AlCa3CdMg (I4/mmm, tetragonal) was studied in LDA, where its heat of formation equals -0.26 eV atom⁻¹.
Within rVV10, I6Si2V (C2/m, monoclinic) is found to have a heat of formation of -0.55 eV atom⁻¹.
CaCu2Ge2Sc (P-3m1, trigonal) was studied in GGA-PBEsol, where its c33 equals 96.45 GPa, its c44 equals 40.78 GPa, its direction-averaged ω_p equals 3.566 eV, its intraband plasma frequency ω_p (E ∥ ab) equals 3.856 eV, its bare c-axis plasma frequency ω_p,c equals 2.903 eV and its direction-averaged ρλ equals 19.22 10⁻¹⁶ Ω m².
Within LAK, NiP4Pd3Ru4 (P-43m, cubic) (remark: doubtful: it includes the strain energy of another functional's geometry) is found to have a heat of formation of -0.47 eV atom⁻¹.